{"formula": "CuB9N9I", "sg": "P-6", "xc": "r²SCAN+rVV10", "density [g/cm³]": 3.08, "energy above competing phases [meV/atom]": 20, "cohesive energy [eV/atom]": 6.54}